Computed values

crystal, space group, case, theory, remark, result
cubic SrNbO3, -, +2% uniaxial strain along [001], PBE, -, "density of states within about 0.2 eV of the Fermi level 0.256 states/eV per atom; energy relative to the unstrained cell 4.075 meV/atom; uniaxial stress, positive in tension 5.007 GPa"
Mg3GaN, Pm-3m, -, PBEsol, -, density of states within about 0.2 eV of the Fermi level 0.295 states/eV per atom; shear modulus (Hill average) 55.19 GPa; Young's modulus (Hill average) 133.6 GPa; elastic constant C11 134.1 GPa; elastic constant C12 48.43 GPa; elastic constant C44 65.40 GPa
Ni2CuSn, Ama2, "+1% biaxial strain in the (001) plane, other dimensions held", PBE, -, "density of states within about 0.2 eV of the Fermi level 0.658 states/eV per atom; energy relative to the unstrained cell 3.137 meV/atom; mean in-plane stress, positive in tension 3.379 GPa"
GaAlSb2, C2/m, +1% biaxial strain in the (001) plane, SCAN, "doubtful: the k-mesh, or the interpolation on it, may be too coarse", density of states within about 0.2 eV of the Fermi level 0.350 states/eV per atom; mean Fermi velocity 9.695 10⁵ m/s
PdTe2, P-3m1, -, LDA, -, density of states within about 0.2 eV of the Fermi level 0.474 states/eV per atom; mean Fermi velocity 6.856 10⁵ m/s
Hf2Zr2NbN5, I4/mmm, +2% biaxial strain in the (110) plane, PBE, -, "density of states within about 0.2 eV of the Fermi level 0.321 states/eV per atom; mean in-plane stress, positive in tension 11.12 GPa"
BiTaSe4, P-6m2, -, r2SCAN, -, density of states within about 0.2 eV of the Fermi level 0.705 states/eV per atom
La2ScRuO6, P4/mmm, -, r2SCAN, -, density of states within about 0.2 eV of the Fermi level 0.198 states/eV per atom